Calculated properties

r2SCAN on HSE06 geometries predicts that a Sr_Ga center in hexagonal GaN (charge +1, spin 1, about Cs symmetry, nucleus: Ga with 4 N at 1.91 to 1.96 Å, 1.96 Å from the atom with the most spin, mean of 2 alike) (remark: the isotropic part lacks core polarization; in a test radical the isotropic part was over 25% off the all-electron value) has an isotropic hyperfine parameter a(⁶⁹Ga) of -41.2 MHz and a ⁶⁹Ga anisotropic hyperfine parameter b (A∥ = a + 2b) of -0.97 MHz.